Simulation summary

Crystal & Symmetry & System & Theory & Remark & Result \\
\hline
SrMg3SnN4 & Cm & - & M08-HX & - & theoretical widest gap near the Fermi level 4.763 eV; theoretical gap between filled and empty levels 4.763 eV \\
monoclinic LuHOSe(010) slab & P2$_{1}$/m & 7.8 Å film & WC & - & electron affinity 2.37 eV \\
trigonal RuBaSbO$_{6}$ & P312 & H$_{\mathrm{i}}^{0}$, 27-atom cell, from the pure elements & HSE06 & doubtful: it includes the strain energy of another functional's geometry & formation energy -0.81 eV \\
cubic SnSO & P2$_{1}$3 & - & TPSS & doubtful: it includes the strain energy of another functional's geometry & energy of mixing from SnO2 and SnS2 in the Pa-3 structure 59.89 meV/atom \\
Cs4TeHI & I4mm & - & PET-OMat-S (machine-learned potential) & - & formation energy -0.97 eV per atom \\
Ruddlesden–Popper Ti$_{2}$Sr$_{3}$O$_{7}$ & - & Ag$_{\mathrm{Ti}}$, 10% Ag & PBEsol & - & lattice constant a 3.905 Å; lattice constant c 20.18 Å; mean distance from the doped site to its 6 nearest neighbours 2.026 Å; change in volume per atom 0.797 % \\
orthorhombic CrLaSe$_{3}$(010) slab & Pnma & 7.9 Å film & HSE06 & - & magnetic moment 0.60 μB per atom \\
rhombohedral Al$_{2}$PtBa(11$\bar{2}$0) slab & R3m & 8.7 Å film & optB88-vdW & - & work function 3.27 eV \\
tetragonal CuNiV$_{2}$ & P4/mmm & - & r²SCAN+rVV10 & - & formation energy -0.04 eV per atom \\
rhombohedral HfBaP$_{2}$ & R$\bar{3}$m & V$_{\mathrm{Ba}}^{0}$, 28-atom cell & HSE06 & - & density of states within about 0.4 eV of the Fermi level 0.254 states/eV per atom \\
Mg3Cd3SSe5 & Cm & Ga substituting for Cd (site 2 of 3), 1 in 9 & r2SCAN & - & lattice constant a 15.60 Å; lattice constant b 4.245 Å; lattice constant c 10.11 Å; mean distance from the doped site to its 4 nearest neighbours 2.552 Å; change in volume per atom -0.157 % \\
rhombohedral Ge$_{2}$Se$_{3}$ & R$\bar{3}$m & Sb$_{\mathrm{Se}}$ (6-fold site), 1 in 21 & LDA & - & density of states within about 0.4 eV of the Fermi level 0.423 states/eV per atom \\
monoclinic MnAsSe(001) slab & P2$_{1}$/c & 10.7 Å film & PBEsol & - & magnetic moment 0.33 μB per atom \\
HfTi2VO8 & Cm & - & HSE06 & - & lattice constant a 12.32 Å; lattice constant b 3.826 Å; lattice constant c 6.566 Å \\
orthorhombic NiIr$_{2}$La$_{2}$ & Immm & - & PBEsol & - & volume 20.4 Å³ per atom \\
cubic Laves phase Ir$_{2}$Yb & - & Ca$_{\mathrm{Yb}}$, 1 in 8 & OFR2 & - & density of states within about 0.4 eV of the Fermi level 0.875 states/eV per atom \\
Si2GeSn & Imm2 & Bi substituting for Sn, 1 in 8 & r²SCAN+SOC & - & density of states within about 0.4 eV of the Fermi level 0.169 states/eV per atom \\
Ag2In2SO3 & Pm & neutral Ag vacancy (next to 2 O), 32-atom cell & PBEsol & - & largest shift of a host atom 0.513 Å \\
monoclinic BiMg$_{2}$Na$_{3}$O$_{6}$ & C2/m & - & DD-r²SCANH & doubtful & theoretical widest gap near the Fermi level 4.970 eV \\
orthorhombic ordered ZrNBr$_{0.25}$Cl$_{0.25}$I$_{0.5}$ & Fmm2 & - & MACE-MPA-0+D3(BJ) (machine-learned potential) & - & formation energy -1.73 eV per atom \\
FeIrPt6 & I4/mmm & (100) surface, 9.6 Å film & HISS & - & magnetic moment 0.78 μB per atom \\
hexagonal ScLuY$_{2}$O$_{6}$ & P$\bar{6}$m2 & Cl$_{\mathrm{O}}$ (next to 3 Lu), 1 in 18 & PBEsol & doubtful & theoretical widest gap near the Fermi level 2.730 eV \\
rhombohedral Ti$_{3}$Sc$_{5}$N$_{8}$ & R$\bar{3}$m & Ta$_{\mathrm{Sc}}$ (site 3 of 3), 1 in 10 & rMS-RPBEl & - & density of states within about 0.4 eV of the Fermi level 0.277 states/eV per atom \\
tetragonal Sn$_{2}$Mg$_{2}$Sr & P4/nmm & - & PBEsol & - & volume 27.3 Å³ per atom \\
Rh2Pt4In5Sn3 & Pm & - & r2SCAN & - & volume 20.8 Å³ per atom \\
NbW3MoC5 & P3m1 & - & HSE12s & - & density of states within about 0.4 eV of the Fermi level 0.236 states/eV per atom \\
orthorhombic Ga$_{3}$V$_{2}$Si & Fdd2 & - & PBEsol & - & formation energy -0.13 eV per atom \\
Si2C & I41/amd & (110) surface, 4.6 Å film & non-SCC DFTB (tight binding) & - & surface energy 1.89 J/m² \\
Rb2CaNiF6 & Fm-3m & neutral Ca-on-Rb antisite, 30-atom cell, from the pure elements & r2SCAN & - & formation energy 0.06 eV \\
Mn7Fe9 & Pm-3m & - & r2SCAN & doubtful & density of states within about 0.4 eV of the Fermi level 1.162 states/eV per atom; spin polarisation near the Fermi level -7.81 %; largest spin moment on one atom 3.471 μB \\
monoclinic LaHS$_{2}$(100) slab & P2$_{1}$/m & 15.6 Å film & PBEsol & - & distance between the film's outermost nuclei 14.69 Å; shortest distance between two atoms 1.355 Å \\
tetragonal AuMoZr$_{2}$ & P4/mmm & - & PBEsol & - & elastic constant C13 121.6 GPa; elastic constant C33 190.7 GPa; elastic constant C44 36.50 GPa; Poisson's ratio (Hill average) 0.381; longitudinal speed of sound in a polycrystal 4.435 km/s; transverse speed of sound in a polycrystal 1.947 km/s \\